Calculated properties

compound; space group; system; functional; remark; result
AlB4Ti3; Pmmm; -; r2SCAN; -; electronic density of states near the Fermi level (within about 0.4 eV) 0.417 states/eV per atom
BiC4Y8; C2/m; point defect v_Y× (site 2 of 4), periodic cell with 26 atoms; HSE12s; -; electronic density of states near the Fermi level (within about 0.4 eV) 0.501 states/eV per atom
Au3Cu5Sn8; P3m1; neutral Au vacancy (site 1 of 3), 48-atom cell; HISS; -; electronic density of states near the Fermi level (within about 0.4 eV) 0.288 states/eV per atom
Zr6RuBi2; P31m; neutral Zr-on-Bi antisite, 27-atom cell; vdW-DF2; -; electronic density of states near the Fermi level (within about 0.4 eV) 1.032 states/eV per atom
CuMo5Nb6(001) surface; Immm; 6.7 Å thick film; r2SCAN; -; "mean NN distance 2.717 angstrom; film thickness measured between the outermost atomic centers 4.452 angstrom; minimum atomic pair distance r_min 2.687 angstrom"
ordered Cd0.2Zn0.8Se0.8Te0.2; Cm; point defect v_Se× (site 1 of 4), 30-atom host supercell, chemical potentials taken from the elemental phases; PBEsol; -; formation enthalpy 2.95 eV
BGa2Ru2Y; P4/mmm; point defect Ru_Ga×, 24-atom host supercell, chemical potentials taken from the elemental phases; HSE06; doubtful: it includes the strain energy of another functional's geometry; formation enthalpy 2.54 eV
F6GaInMn; P312; point defect Li_i×, 27-atom host supercell, chemical potentials taken from the elemental phases; r2SCAN; -; formation enthalpy -0.69 eV
AsLaSbY(11-20) surface; R3m; 10.8 Å thick film; AM05; -; electronic density of states near the Fermi level (within about 0.2 eV) 0.366 states/eV per atom
Mn6Sn2CN; C2/m; -; SevenNet-l3i5 (machine-learned potential); -; "S-wave velocity of the polycrystalline material 2.917 km s⁻¹; Debye temperature ΘD from the average sound velocity 421.7 K"
post-perovskite F3NaZn; Cmcm; point defect v_Na×, periodic cell with 30 atoms; PBEsol; doubtful; "total spin magnetic moment of the cell 0.333 μ_B; maximum local spin moment 0.047 μ_B"
S3Sc2Y; P-3m1; point defect v_Y×, 24-atom host supercell, chemical potentials taken from the elemental phases; LDA; doubtful: it includes the strain energy of another functional's geometry; formation enthalpy 1.91 eV